Calculated properties

According to HSE06 on r2SCAN+rVV10 geometries, the 180° domain wall on the (100) plane in tetragonal BaTiO3 (in-plane strain η1 = η2 = -2% (Voigt), polar axis along 3) (remark: not checked against measurements; may not be converged with the cell's length) has a domain-wall motion barrier per unit wall area of 130.6 mJ/m².
At the r2SCAN+rVV10 level, the 180° domain wall on (100) in tetragonal KNbO3 (at -2% biaxial strain across the polar axis) (remark: not checked against measurements; the path didn't fully converge) shows a domain-wall motion barrier per unit wall area of 170.0 mJ/m² and an electric field at which the barrier to whole-wall motion vanishes at 0 K of 8.5 MV/cm.
At the DFT (PBEsol) level, the 180° domain wall on the (31-40) plane in wurtzite BN (IDB* with kinks 3.5 u.c. apart, migration step = shift of the existing kinks, +2% biaxial strain ⊥ c) (remark: not checked against measurements; the path didn't fully converge) shows a domain-wall motion barrier per unit wall area of 436.5 mJ/m².
At the DFT (PBEsol) level, the 180° domain wall on the (10-10) plane in wurtzite AgI ((10-10) inversion domain boundary, IDB* structure, εxx = εyy = -3% with z ∥ c) (remark: not checked against measurements; a lower form on the path isn't counted) shows a domain-wall motion barrier per unit wall area of 92.3 mJ/m².
At the DFT (PBEsol) level, the 180° DW on (010) in o-ZrO2 (Pca21) (with the tetragonal pattern reversed and the polar layers shifted by half a cell, at +2% biaxial strain across the polar axis) (remark: not checked against measurements; the path didn't fully converge) shows a barrier for the whole wall to move one step, with oxygen staying in its cation tetrahedron of 243.7 mJ/m².
According to DFT (PBEsol), the 180° DW on (010) in o-HfO2 (Pca21) (with the tetragonal pattern reversed and the polar layers shifted by half a cell, strained across the polar axis by 0% along a and +1.5% along b) (remark: not checked against measurements; the cell's two walls differ; the path didn't fully converge; a lower form on the path isn't counted) has a barrier for the whole wall to move one step, with oxygen staying in its cation tetrahedron of 227.0 mJ/m².
At the LDA on r2SCAN+rVV10 geometries level, the 180° domain wall on (100) in tetragonal PbTiO3 (remark: not checked against measurements; may not be converged with the cell's length) shows a domain-wall motion barrier per unit wall area of 150.9 mJ/m².